First-principles data

When atomic Cl on the Mo(100) surface (1.3 Cl atoms/nm², most stable site) is calculated with rev-vdW-DF2, the lowest of the three vibrational frequencies of Cl (host atoms fixed) is 58 cm^-1, the middle of the three vibrational frequencies of Cl (host atoms fixed) is 125 cm^-1 and the wavenumber ν̃ of the highest of three localised chlorine vibrations in a static lattice is 253 cm^-1.

When an extra Cl atom in amorphous Al60Ti40 (in one cell, at the most stable site, with nearby atoms Ti 2.31, Ti 2.36, Ti 2.40, Ti 2.43, Al 2.57 Å away) is calculated with r2SCAN meta-GGA (remark: a most stable site has a host atom moved to another place, and a lower one may have been missed; a learned potential made the glass), the lowest of the three Cl vibrational frequencies with host atoms fixed is 225 cm^-1, the Cl vibrational frequency (host atoms fixed, middle of three modes) is 237 cm^-1 and the wavenumber of the highest of three localised chlorine modes in a rigid host is 366 cm^-1.

When one additional Cl atom incorporated in an amorphous Ir$_{45}$Ta$_{55}$ matrix (in one cell, at the highest saddle of the easiest endless path, with nearby atoms Ir 2.27, Ta 2.31, Ta 2.34, Ta 2.40, Ta 2.49, Ta 2.90 Å away) is calculated with r2SCAN meta-GGA (remark: a learned potential made the glass; no mode is imaginary here, as the unstable one also moves the host), the lowest of the three Cl vibrational frequencies with host atoms fixed is 236 cm^-1, the Cl vibrational frequency (host atoms fixed, middle of three modes) is 365 cm^-1 and the wavenumber of the highest of three localised chlorine modes in a rigid host is 420 cm^-1.